First-principles data

gaseous PbCl⁻, triplet, anion of: lead monochloride | ωB97M-V//ωB97X-D3(BJ) (remark: the singlet is spin-contaminated, so the true gap is probably about twice this) | electronic energy of the singlet state with respect to the triplet state: 0.18 eV
alpha-quartz silicon(IV) oxide (P3$_{2}$21, No. 154), vacancy-C pair (V$_\text{Si}$–C$_\text{Si}$), charge -3, spin 1/2, about C1 symmetry, nucleus: O with 1 Si at 1.58 Å, 2.26 Å from the atom with the most spin | DD-PBE0 on HSE06 geometries (remark: HSE06, which gave the structure, may spread the hole too far) | ¹⁷O A$_{iso}$: -144 MHz | anisotropic part b of the ¹⁷O hyperfine interaction (A∥ = a$_{iso}$ + 2b): -45.5 MHz | ¹⁷O nuclear quadrupole coupling e²Qq/h: -4.93 MHz | integrated spin magnetization in the atom's Voronoi volume: 0.283 electrons
gas-phase dissociative electron attachment e⁻ + GaH(OMe)2 → Ga(OMe)2 + H⁻ | r2SCAN-D4//ωB97X-D3(BJ) (remark: not checked against measurements) | thermochemical onset at 0 K: 2.56 eV
hexagonal lanthanum sesquioxide (P$\bar{3}$m1, No. 164), vacancy-Si pair (V$_\text{O}$–Si$_\text{La}$), lowest formation energy configuration for each q | r²SCAN (remark: the supercell may bias an open shell's anisotropy; not checked against measurements) | minimum principal component of the elastic dipole tensor, charge state +2, Fermi level at the valence band maximum (positive for expansion): -12.6 eV | intermediate principal double-force moment of the defect (elastic dipole, positive = expansive), charge +2, Fermi level at the top of the valence band: -8.4 eV | elastic dipole tensor, max. principal value (q = +2, E$_{F}$ at VBM, > 0 for expansion): 5.7 eV
amorphous InGaZnO_x (In/Ga/Zn molar ratio 2/2/1), O atom (bonded to 2 In, 1 Ga and 1 Zn at 1.86 to 2.33 Å), defect-free, melt-quenched sample 2 | LAK on r2SCAN geometries (remark: such values missed their lab check; a learned potential made the glass) | C_Q (e²qQ/h) of ¹⁷O: -2.64 MHz
amorphous InGaZnO4, O atom (bonded to 3 In and 1 Ga; 2.88 Å from the defect) at an O vacancy (charge +2; the missing O was bonded to 3 In and 1 Ga; nearest metals Ga at 2.2 Å, In at 2.2 Å, In at 2.3 Å, In at 2.6 Å and Ga at 3.4 Å) | LAK on r2SCAN geometries (remark: such values missed their lab check; a learned potential made the glass) | C_Q (e²qQ/h) of ¹⁷O: 2.94 MHz
breakdown of SiHCH$_{3}$ already adsorbed on Co/Si-terminated CoSi(100) into CH$_{3}$* and SiH* | optB88-vdW//rev-vdW-DF2 (remark: the same calculation in rev-vdW-DF2 missed its lab check) | E$_{TS}$ − E$_{IS}$, with the adsorbed reactant as initial state: 0.96 eV
bare W(110), tricarbonyl(cycloheptatriene)molybdenum adsorbed on a full inhibitor layer of (dimethylamino)trimethylsilane (bound by SiMe3(NMe2) → SiC5H14N* + ½ H2; 2.0 per nm²), 1.48 nm² cell | transition-state theory on r2SCAN+rVV10 (remark: not checked against measurements; with estimated vibrations) | Arrhenius activation energy for molecular desorption (250 °C): 0.53 eV | lg(A/s⁻¹) for desorption of the undissociated molecule, T = 250 °C: 17.9 | common logarithm of k$_{des}$ in s⁻¹ for the molecularly adsorbed species leaving intact at 150 °C: 11.6 | common logarithm of k$_{des}$ in s⁻¹ for the molecularly adsorbed species leaving intact at 250 °C: 12.8
uncovered (111) face of iridium, C atom (bonded to 2 H and O, and to Ir of the surface) of intact adsorbed HCHO, adsorbate coverage of 0.98 per nm² | r2SCAN ΔSCF on r2SCAN+rVV10 geometries (remark: not checked against measurements; at best metastable, as a reacted form is lower) | vacuum-referenced C 1s BE shift (adsorbate-free substrate's work function added) from the gas-phase HCHO value for C with bonds to 2 H and O: -4.76 eV | initial-state part of the C 1s shift (relative to C bonded to 2 H and O in gaseous HCHO, after adding the adsorbate-free surface's work function): -0.28 eV | final-state (screening) part of the C 1s shift (relative to C bonded to 2 H and O in gaseous HCHO, after adding the adsorbate-free surface's work function): -4.48 eV
amorphous In-Ga-Zn oxide (In:Ga:Zn = 10:1:1), O atom (bonded to 3 In; to 4 In without the defect; 1.78 Å from the defect) at an O vacancy (charge +2; the missing O was bonded to 3 In; nearest metals In at 1.9 Å, In at 2.2 Å, In at 2.6 Å, In at 3.5 Å and In at 3.7 Å) | r²SCAN (remark: such values missed their lab check; a learned potential made the glass; the structure isn't a minimum in HSE06; includes a lasting rearrangement of the glass) | C_Q (e²qQ/h) of ¹⁷O: 4.45 MHz | electric field gradient asymmetry parameter: 0.14
the reaction RuH2(PF3)* → RuH(PF3)* + H* on Ru/Si-terminated CsCl-type RuSi(110) | rev-vdW-DF2 (remark: this method puts whole depositions too far uphill) | ΔE of reaction with adsorbates at infinite separation: 0.20 eV
uncovered (110) face of molybdenum, Ta atom (bonded to 5 N, and to 4 Mo of the surface) of intact adsorbed Ta(NMe2)5, adsorbate coverage of 0.89 per nm² | PBEsol ΔSCF on r2SCAN+rVV10 geometries (remark: its lab check passed, but had no case like this; partly dissociated, with a bond stretched by over 18%; its calibration, in a metal, may not carry over; at best metastable, as a reacted form is lower; less sure for a transition metal in a compound) | Ta 4f7/2 core-electron binding energy (CEBE) from E$_{F}$ on a scale anchored to one measured line: 23.55 eV